Calculated properties

DFT-PBEsol predicts that Hf4 Mn1 Ru7 Ta4 (P-43m, #215) has an electronic density of states near the Fermi level (within about 0.4 eV) of 0.794 states/eV per atom, a highest Γ-point phonon frequency of the simulation cell of 226.4 1/cm and a mixing energy relative to HfTaMn<sub>2</sub> and HfTaRu<sub>2</sub> in the Fm-3m structure of -20.90 meV per atom.

HSE12s predicts that Ga2 Hf6 Ru1 (P-62m, #189) has an electronic density of states near the Fermi level (within about 0.4 eV) of 0.781 states/eV per atom.

r2SCAN+SOC gives Ca1 La1 N4 (C2, #5) an electronic density of states near the Fermi level (within about 0.4 eV) of 0.453 states/eV per atom.

DFT-PBEsol predicts that a substitutional Cu impurity at the Ag site (10-fold site) in Ag3 Ba5 (Fmmm, #69) (1/12 substitution) has an electronic density of states near the Fermi level (within about 0.4 eV) of 1.001 states/eV per atom.

DFT-PBEsol gives Sc5 Se4 Si1 (I4/m, #87) an electronic density of states near the Fermi level (within about 0.4 eV) of 0.473 states/eV per atom.

HSE06+D3(BJ) gives a substitutional N impurity at the Se site (site 1 of 2) in niobium diselenide (P6<sub>3</sub>/mmc, #194) (x_N = 3.12%) (remark: doubtful: the cells may differ in a second way, such as a distortion that only some of them made, so their differences needn't come from the stated change) an electronic density of states near the Fermi level (within about 0.4 eV) of 0.403 states/eV per atom.

DFT-PBEsol gives a neutral Ni monovacancy in Ni2 Sc1 Zn1 (P4/mmm, #123) (supercell size: 32 atoms) an electronic density of states near the Fermi level (within about 0.4 eV) of 0.452 states/eV per atom.

DFT-r2SCAN gives Pd1 Y1 Zn4 (F-43m, #216) an electronic density of states near the Fermi level (within about 0.4 eV) of 0.516 states/eV per atom.

DFT-HSE06 gives Ag4 Co4 Cu3 Ru1 (Cm, #8) an electronic density of states near the Fermi level (within about 0.4 eV) of 0.301 states/eV per atom, a spin polarisation near the Fermi level of -21.14 % and a maximum local spin moment of 2.222 Bohr magnetons.

DFT-HSE06 gives a neutral Pd antisite on the Ge site (next to 2 Ge, 2 Pd and 4 Pt) in Ge3 Pd1 Pt7 Si5 (Pm, #6) (supercell size: 32 atoms) an electronic density of states near the Fermi level (within about 0.4 eV) of 0.190 states/eV per atom.

N12 gives a substitutional Mg impurity at the Ag site (10-fold site) in Ag9 La1 Zn3 (P-1, #2) (1/18 substitution) an electronic density of states near the Fermi level (within about 0.4 eV) of 0.436 states/eV per atom.

r2SCAN+SOC predicts that Cd substituting for Sn (5-fold site) in Ba2Ag4InSn3 (C222) (1 in 9) has an electronic density of states near the Fermi level (within about 0.4 eV) of 0.469 states/eV per atom.

TASK predicts that Al4 Mo3 N4 Ti5 (P3m1, #156) has an electronic density of states near the Fermi level (within about 0.4 eV) of 0.473 states/eV per atom.

DFT-r2SCAN gives a neutral Mg monovacancy (site 3 of 3) in Fe1 Mg6 O8 V1 (P4/mmm, #123) (supercell size: 32 atoms) (remark: doubtful: the cells may differ in a second way, such as a distortion that only some of them made, so their differences needn't come from the stated change) an electronic density of states near the Fermi level (within about 0.4 eV) of 0.139 states/eV per atom and a spin polarisation near the Fermi level of 13.85 %.

WC predicts that a substitutional Ti impurity at the Sc site in Ga1 Pt1 Sc1 (Pnma, #62) (1/8 substitution) has an electronic density of states near the Fermi level (within about 0.4 eV) of 0.532 states/eV per atom.

DFT-r2SCAN gives a neutral Mo monovacancy in Mo1 N6 Ta2 W3 (P3m1, #156) (supercell size: 48 atoms) an electronic density of states near the Fermi level (within about 0.4 eV) of 0.454 states/eV per atom.